Cu2WO4 (Fmm2) by DFT (r2SCAN) => r2SCAN high-frequency relative permittivity 7.55
KTP-type RbGeO(PO4) by DFT (r2SCAN) => r2SCAN high-frequency relative permittivity 2.89
Rb(ClO4)Ne (Cmcm) by DFT (r2SCAN) => r2SCAN high-frequency relative permittivity 1.93
hexagonal lithium phosphide (P63/mmc) by DFT (r2SCAN) => r2SCAN high-frequency relative permittivity 6.08
Na3PSe4 (sodium tetraselenophosphate) (P-421c) by DFT (r2SCAN) => r2SCAN high-frequency relative permittivity 4.65
CaSO4 (calcium sulfate) (I41/amd) by DFT (r2SCAN) => r2SCAN high-frequency relative permittivity 2.63; vs experimental value: CaSO4 (anhydrite, Cmcm): electronic permittivity = 2.5 (polycrystal, optical frequencies)
Na2MgSc2S5 (R3m) by DFT (r2SCAN) => r2SCAN high-frequency relative permittivity 5.43
NaHSO4 (sodium bisulfate) (Cc) by DFT (r2SCAN) => r2SCAN high-frequency relative permittivity 2.18